First-principles data

With LDA (CP2K, unrelaxed, minimal basis), we obtain for a (10-11) grain boundary in Ru with C at interstitial site 1, in a 2-fold supercell a specific resistance of 0.3765 fΩ m².
With r²SCAN, we obtain for a-Ti0.50Si0.50/Si interface model 14 with Ga_Si in plane 3 (site 1, 4 Si in the first shell) (remark: the film changed) a volume added by the dopant of 5.18 Å³, an energy left once the dopant is taken out of -0.086 eV and a volume change left once the dopant is taken out, in size of 4.4 Å³.
Calculations on In for Si in plane 3 (site 1, with 2 Ge and 2 Si as neighbours) at a contact of amorphous Ti0.50(Si,Ge)0.50 on Si0.5Ge0.5, sample 3 with r²SCAN (VASP, relaxed) yield a segregation energy from the bulk of -0.692 eV, a shift of the electron barrier of 0.0801 eV and a volume added by the dopant of 3.89 Å³.
Calculations on the P dopant occupying Si site 4 in plane 2 of an amorphous Ni0.50Si0.50 contact to Si (1 Ni and 4 Si nearest neighbors, sample 2) with HSE06 + spin-orbit coupling yield a segregation energy from the bulk of -0.779 eV and a shift of the electron barrier of -0.322 eV.